First-principles data

At the LAK on r2SCAN geometries level, an In atom (bonded to 5 O; 3.20 Å from the defect) at interstitial H (charge +1; as a hydroxyl; nearest metals Ga at 2.4 Å, Ga at 2.6 Å, Zn at 2.7 Å, Zn at 2.9 Å and In at 3.2 Å) in low-density a-InGaZnO4 (ρ = 4.75 g/cm³) (remark: such values missed their lab check, which had only other elements; a learned potential made the glass) shows a ¹¹⁵In quadrupole coupling C_Q (eQV_zz/h) of 124 MHz.